Within GGA-PBEsol, polar orthorhombic Hf0.5Zr0.5O2 (space group 29) with cation-site Ba at 3.12% and compensating O vacancies on 1.56% of the O sublattice ((001) film with ε_xx = ε_yy = +2% in the film plane, one Zr16Hf15BaO63 SQS supercell, homogeneous reversal via space group Pbcm, O atoms traversing the cation planes) (remark: the same calculation in r2SCAN+rVV10 missed its lab check; real films switch at far lower fields) is found to have an intrinsic coercive field from the path's steepest slope (forward) of 15.9 MV/cm and an intrinsic coercive field from the path's steepest slope (backward) of 15.8 MV/cm.
thermal ALD of Al3Ta on Al-terminated Al3Ta(110) from TaCp(CO)4, then Al(CH3CH(CH2)CH3)3 (doses: 10 Pa for 2 s then 100 Pa for 10 s, with 5 s purges) was studied in a mean-field microkinetic model on rev-vdW-DF2 (worse than guessing on published processes) (remark: this model missed its lab check; the model has no sink for the precursor's carbon, so any that stays limits growth; saturation is unsure, as dense layers rebuild the surface; the cycles deposit an excess of the co-reactant's metal, with solid C favoured; the co-reactant alone keeps depositing its own metal), where its net Al growth per cycle (200 °C) equals 79 atoms/nm².
An O atom (neighbours Zn at 1.87 Å (which has 3 O), Zn at 2.06 Å (4 O), In at 2.23 Å (5 O), In at 2.30 Å (5 O); 3.11 Å from the defect) at an O vacancy (charge +2; the missing O was bonded to 2 In and 2 Zn; nearest metals Zn at 2.3 Å, In at 2.3 Å, In at 2.4 Å, Zn at 2.9 Å and Zn at 3.2 Å) in amorphous phase of In-Ga-Zn-O with 1:1:2 cation stoichiometry was studied in LAK with a full core hole on r2SCAN geometries (remark: such values missed their lab check; a learned potential made the glass; includes a lasting rearrangement of the glass), where its shift of the onset of the O K-edge absorption (relative to the same atom without the defect) equals 0.01 eV and its shift of the centroid of the O K-edge absorption (relative to the same atom without the defect) equals -0.22 eV.
the gas-phase reaction MoH2Cp2 + SiF(OH)(OSiH3)2 → MoH(OSiF(OSiH3)2)Cp2 + H2 (second reactant: a molecular model of a silanol beside a fluoride; surface modeled: silica) was studied in r2SCAN-D4//ωB97X-D3(BJ) (remark: not checked against measurements), where its reaction enthalpy at 298 K equals -25.7 kJ/mol.
a substrate-free HfO2 film 5 cation layers thick, cut parallel to the (111) plane of the cubic Fm-3m crystal (NH groups replacing surface oxygen one for one, 2 per 44 Å² on each face) was studied in r2SCAN+rVV10 (remark: not checked against measurements; the film left that phase as it relaxed, and what it became depends on the search), where its mean bond length of NH bound to 3 cations (at the surface) equals 2.31 Å, its mean Bader charge of NH bound to 3 cations (at the surface) equals -1.24 e, its mean bond length of O bound to 3 cations (at the surface) equals 2.17 Å, its mean Bader charge of O bound to 3 cations (at the surface) equals -1.35 e, its mean bond length of O bound to 4 cations (at the surface) equals 2.19 Å and its mean Bader charge of O bound to 4 cations (at the surface) equals -1.34 e.
A nearest-neighbor Zr_{Ga}–v_{Ga} pair in beta-Ga2O3 (space group C2/m) (on a 4-coordinated Ga (⟨Ga–O⟩ = 1.84 Å) and a 6-coordinated Ga (⟨Ga–O⟩ = 2.00 Å), M = 1 μB (q = -1) and 0 μB (q = -2), metastable structure at q = -1, -2) was studied in DD-r2SCAN (remark: one charge is never the lowest (negative U)), where its transition level above valence band (-1/-2) equals 2.94 eV and its transition level below conduction band (-1/-2) equals 2.60 eV.
Within LAK on r2SCAN geometries, an O atom (bonded to 1 In, 1 Ga and 1 Zn; 2.04 Å from the defect) at interstitial H (charge +1; as a hydroxyl; nearest metals In at 2.5 Å, In at 2.6 Å, In at 2.8 Å, In at 2.9 Å and Ga at 3.1 Å) in amorphous phase of In-Ga-Zn-O with 2:3:1 cation stoichiometry (remark: such values missed their lab check; a learned potential made the glass) is found to have a quadrupole coupling C_Q of ¹⁷O of 2.69 MHz.
A nearest-neighbor In_{Sn}–In_{Sn} pair in rutile SnO2 (space group P4_2/mnm) (charge 0, spin 1, about Cs symmetry, nucleus: In with 6 O at 2.07 to 2.30 Å, part of the defect, 2.25 Å from the atom with the most spin) was studied in HSE06 hybrid DFT (remark: the isotropic part lacks core polarization), where its principal ¹¹⁵In hyperfine value (smallest in size) equals -50.3 MHz, its principal ¹¹⁵In hyperfine value (middle in size) equals -50.4 MHz and its principal ¹¹⁵In hyperfine value (largest in size) equals -53.7 MHz.
Within PBEsol on r2SCAN geometries, Sn on N's site in VN (space group P-6m2) (remark: not checked against measurements) is found to have a solution energy (against bulk Sn and N2) of 12.70 eV.
Within PBEsol on HSE06 geometries, a nearest-neighbor Si_{Ga}–v_{Ga} pair in zinc-blende GaP (space group F-43m) (charge -1, spin 1/2, about C1 symmetry, nucleus: P with 4 Ga at 2.36 to 2.40 Å, 3.84 Å from the atom with the most spin) is found to have a net spin on the atom (in its Voronoi cell) of 0.044 electrons.
An O atom (bonded to 2 In and 2 Ga; 2.40 Å from the defect) at an O vacancy (charge 0; the missing O was bonded to 1 In, 2 Ga and 1 Zn; nearest metals Ga at 1.8 Å, In at 1.8 Å, Zn at 2.5 Å, Ga at 2.5 Å and Ga at 3.5 Å) in amorphous phase of In-Ga-Zn-O with 3:2:1 cation stoichiometry was studied in r2SCAN meta-GGA (remark: not checked against measurements; a learned potential made the glass; with the core hole its sign may differ), where its initial-state O 1s binding-energy shift (relative to its element's mean in the defect-free film) equals 1.09 eV and its initial-state O 1s binding-energy shift (relative to the same atom without the defect) equals 0.48 eV.
Within HSE06-D3(BJ)//r2SCAN+rVV10, the reaction Al(C2H5)2* + F* → Al vacancy + AlF(C2H5)2(g) at a top Al atom (originally bonded to 5 F) on alpha-AlF3(11-20) (1.39 nm² supercell) (remark: not checked against measurements; a state may be metastable) is found to have a desorption energy of the etch product of 2.61 eV.